Simulation summary

When RbPbBr₂Cl [I4/mcm] is calculated with r2SCAN+rVV10, the VB1–VB2 splitting is 1.59 eV.
When C₁₈H₁₄N₂O₃S [P1̄] is calculated with r2SCAN+rVV10, the VB1–VB2 splitting is 0.07 eV.
When P₂N₇H₁₂Cl [P1̄] is calculated with r2SCAN+rVV10, the VB1–VB2 splitting is 0.05 eV.
We ran r2SCAN meta-GGA on BaBi₂Mo₄O₁₆ [C2/c] and found that its VB1–VB2 splitting is 0.00 eV.